Computed values

We ran HSE12s on Pb substituting for Pt in 1T-PtSe2 in P-3m1 (1 in 9) and found that its density of states within about 0.4 eV of the Fermi level is 0.050 states/eV per atom.
When La substituting for Ta (LaTa) in D022 TaAl3 (on 1 of 9 sublattice sites) is calculated with HSE06, the density of states within about 0.4 eV of the Fermi level is 0.167 states/eV per atom.